Computed values

| Compound | Symmetry | Theory | Plasma frequency [eV] | Rms Fermi velocity [×10⁵ m/s] | Resistivity times mean free path [×10⁻¹⁶ Ω m²] | Lowest plasma frequency [eV] | Highest plasma frequency [eV] | Resistivity times mean free path along best axis [×10⁻¹⁶ Ω m²] |
|---|---|---|---|---|---|---|---|---|
| Ta₃VW | C2/m | DFT-r2SCAN | 3.60 | 3.25 | 13.7 | 3.36 | 4.00 | 11.3 |
| Y₂PtIn₃ | Pmm2 | DFT-r2SCAN | 4.19 | 5.59 | 17.1 | 2.57 | 5.74 | 9.54 |
| Sc₃Rh₇As₄ | C2/m | DFT-r2SCAN | 2.65 | 2.78 | 21.6 | 1.93 | 3.16 | 15.7 |
| Y₂Cu₄Zn₃Al | P4̄m2 | DFT-r2SCAN | 5.72 | 6.20 | 9.76 | 4.32 | 6.31 | 7.99 |
| Sr₅Rh₂ | C2/c | DFT-r2SCAN | 1.98 | 3.21 | 42.5 | 1.56 | 2.24 | 34.6 |
| Sc₆Co₅Pt | Cmmm | DFT-r2SCAN | 4.28 | 5.66 | 15.8 | 4.16 | 4.42 | 14.9 |
| PdPtBi₄ | P2₁/c | r²SCAN+rVV10 | 3.47 | 6.14 | 26.7 | 3.41 | 3.52 | 25.9 |
| NiIn2 | Fddd | DFT-r2SCAN | 5.00 | 7.09 | 15.4 | 4.49 | 5.64 | 13.2 |
| La3Au3Zn8 | C2/m | DFT-r2SCAN | 3.40 | 4.18 | 19.6 | 2.53 | 4.14 | 14.1 |
| Ba₂Au₄Ge₅ | Fmmm | DFT-r2SCAN | 3.71 | 4.72 | 20.5 | 3.09 | 4.20 | 16.1 |
| La4RhAg3 | P4/mmm | DFT-r2SCAN | 3.93 | 4.29 | 14.7 | 3.84 | 3.97 | 14.0 |
| YNiCu₂Ga₄ | R3̄m | DFT-r2SCAN | 5.52 | 7.05 | 11.8 | 3.87 | 6.18 | 9.58 |
| NbV₂C₂ | R3̄m | DFT-r2SCAN | 4.75 | 4.40 | 10.4 | 4.69 | 4.85 | 10.0 |
| HfIrGe | Pnma | DFT-r2SCAN | 2.78 | 2.88 | 19.6 | 2.51 | 3.24 | 15.4 |
| NaPb₂MnBr₈ | P2/m | r²SCAN+U+rVV10 | 1.38 | 2.75 | 75.8 | 0.55 | 2.04 | 37.6 |
| Sc₃MoAl₈ | R3m | DFT-r2SCAN | 1.91 | 2.30 | 32.3 | 1.09 | 2.21 | 24.3 |